{"compound": "monoclinic HfO2", "space_group": "P21/c", "system": "Ag on Hf's site, net spin 0 μB at charge -1 and 1 μB at charge -2", "method": "DD-r2SCAN", "remark": "such values missed their lab check", "photoluminescence linewidth at 0 K for recombination of a conduction-band electron with the defect in charge state -1 [eV]": 0.54}
{"compound": "wurtzite gallium(III) nitride", "system": "Mo atom occupying a Ga lattice site (Mo_Ga), net spin 0 μB at charge +3 and 1 μB at charge +2", "method": "HSE06", "remark": "such values missed their lab check", "photoluminescence linewidth at 0 K for recombination of a conduction-band electron with the defect in charge state +3 [eV]": 0.46}